Rb2NaIrCl6 [Fm-3m]; vdW-DF3-opt2; Poisson's ratio νH in the Hill approximation: 0.275; longitudinal wave speed cL in a polycrystal: 3.502 km/s; aggregate shear-wave velocity VS: 1.952 km/s; Debye temperature from elastic wave velocities: 219.8 K
pyrite-type RuS2 [Pa-3], at 3 GPa; r2SCAN; Poisson's ratio νH in the Hill approximation: 0.219; longitudinal wave speed cL in a polycrystal: 7.796 km/s; aggregate shear-wave velocity VS: 4.675 km/s; Debye temperature from elastic wave velocities: 629.4 K
W2CuRh [Pmm2]; PBEsol; Poisson's ratio νH in the Hill approximation: 0.368; longitudinal wave speed cL in a polycrystal: 5.003 km/s; aggregate shear-wave velocity VS: 2.288 km/s; Debye temperature from elastic wave velocities: 318.4 K
tetragonal PbTiO3 [P4mm]; r2SCAN (remark: doubtful: two programs disagree under PBEsol); Poisson's ratio νH in the Hill approximation: 0.254; longitudinal wave speed cL in a polycrystal: 4.030 km/s; vs experiment: Poisson's ratio = 0.2 (tetragonal perovskite)
La3SnO [Pm-3m]; LDA; Poisson's ratio νH in the Hill approximation: 0.307; longitudinal wave speed cL in a polycrystal: 4.171 km/s; aggregate shear-wave velocity VS: 2.199 km/s; Debye temperature from elastic wave velocities: 251.2 K
RhAsTe [P213]; PBEsol; Poisson's ratio νH in the Hill approximation: 0.255; longitudinal wave speed cL in a polycrystal: 5.310 km/s; aggregate shear-wave velocity VS: 3.047 km/s; Debye temperature from elastic wave velocities: 375.0 K
La2GdAl3Te6 [P1]; r2SCAN; Poisson's ratio νH in the Hill approximation: 0.229; longitudinal wave speed cL in a polycrystal: 3.956 km/s; aggregate shear-wave velocity VS: 2.345 km/s; Debye temperature from elastic wave velocities: 251.9 K
NaCl-type LaP; PBEsol; Poisson's ratio νH in the Hill approximation: 0.252; longitudinal wave speed cL in a polycrystal: 5.148 km/s; aggregate shear-wave velocity VS: 2.964 km/s; Debye temperature from elastic wave velocities: 328.0 K
Ti5CrSe6 [P-31m]; PBEsol; Poisson's ratio νH in the Hill approximation: 0.201; longitudinal wave speed cL in a polycrystal: 5.470 km/s; aggregate shear-wave velocity VS: 3.345 km/s; Debye temperature from elastic wave velocities: 431.9 K
Na3H2At [I4/mmm]; PBEsol (remark: doubtful: two programs disagree under PBEsol); Poisson's ratio νH in the Hill approximation: 0.283
RuPdInGa [Pmmm]; PBEsol; Poisson's ratio νH in the Hill approximation: 0.350; longitudinal wave speed cL in a polycrystal: 4.885 km/s; aggregate shear-wave velocity VS: 2.347 km/s; Debye temperature from elastic wave velocities: 316.9 K
AlVO4 [F-43m]; PBEsol; Poisson's ratio νH in the Hill approximation: 0.393; longitudinal wave speed cL in a polycrystal: 8.287 km/s; aggregate shear-wave velocity VS: 3.481 km/s; Debye temperature from elastic wave velocities: 423.5 K